Simulation summary

Calculations on AlN (+1% (0001) biaxial strain) with PET-OMat-S+D3(BJ) (machine-learned potential) yield a total energy per atom referenced to zero strain of 2.935 meV atom⁻¹ and a half-trace of the in-plane stress tensor (compression negative) of 4.408 GPa. Calculations on MgZnO2 (space group No. 156) (under biaxial strain of +1.5% in the (0001) plane, other dimensions fixed) with DFT (PBEsol) yield a total energy per atom referenced to zero strain of 4.168 meV atom⁻¹ and a half-trace of the in-plane stress tensor (compression negative) of 4.489 GPa. With non-SCC DFTB (tight binding), we obtain for beta-cristobalite SiO2 (space group No. 122) (ε_[001] = -1%, uniaxial) a total energy per atom referenced to zero strain of 0.374 meV atom⁻¹ and an axial stress under uniaxial loading (tensile positive) of -0.836 GPa. With PET-OMat-S (machine-learned potential), we obtain for Al2AsSb (space group No. 115) (under biaxial strain of +2% in the (001) plane, other dimensions fixed) a total energy per atom referenced to zero strain of 8.264 meV atom⁻¹ and a half-trace of the in-plane stress tensor (compression negative) of 2.361 GPa. Calculations on NaSbF6 (space group No. 225) (ε_[111] = +3%, uniaxial) with r2SCAN meta-GGA yield a total energy per atom referenced to zero strain of 0.497 meV atom⁻¹. Calculations on half-Heusler YNiSb (+3.6% (001) biaxial strain) with DFT (PBE) yield a total energy per atom referenced to zero strain of 32.56 meV atom⁻¹ and a half-trace of the in-plane stress tensor (compression negative) of 6.223 GPa. Calculations on wurtzite ZnS (space group No. 186) (+2.25% (0001) biaxial strain) with Stillinger-Weber (force field) yield a total energy per atom referenced to zero strain of 5.701 meV atom⁻¹ and a half-trace of the in-plane stress tensor (compression negative) of 2.132 GPa. Calculations on MgO (shear strain of +2.25% between the [001] and [110] directions) with CHGNet 0.3.0 (machine-learned potential) yield a total energy per atom referenced to zero strain of 1.328 meV atom⁻¹ and a τ_shear of 1.953 GPa. With CHGNet 0.3.0 (machine-learned potential), we obtain for rutile GeO2 (space group P42/mnm) (-2.4% biaxial strain in the (001) plane) a total energy per atom referenced to zero strain of 11.60 meV atom⁻¹ and a half-trace of the in-plane stress tensor (compression negative) of -7.876 GPa. Calculations on L10 AuCu (+1.5% (001) biaxial strain) with PBEsol+D3(BJ) (remark: doubtful) yield a total energy per atom referenced to zero strain of 2.255 meV atom⁻¹. Calculations on HfSiC2 (space group No. 160) (+2% strain along [0001], no Poisson relaxation) with DFT (PBEsol) yield a total energy per atom referenced to zero strain of 5.629 meV atom⁻¹ and an axial stress under uniaxial loading (tensile positive) of 7.171 GPa. Calculations on InAlPAs (space group No. 156) (-1.2% (0001) biaxial strain) with DFT (PBEsol) yield a total energy per atom referenced to zero strain of 3.337 meV atom⁻¹ and a half-trace of the in-plane stress tensor (compression negative) of -1.862 GPa.